Within r2SCAN, LiPdCd (P3m1) is found to have a 4d-projected local density of states at the Fermi level per eV per palladium atom of 0.13 and a 4d-projected local density of states at the Fermi level per eV per cadmium atom of 0.006.

Tl2Ra2Ca2Cu3O10 (Imm2) was studied in r2SCAN, where its formation energy equals -1.72 eV/atom.